Calculated properties

We ran HSE06@PBE on hexagonal WMoSe2Te2 (space group #187) and found that its theoretical smallest direct gap is 1.313 eV.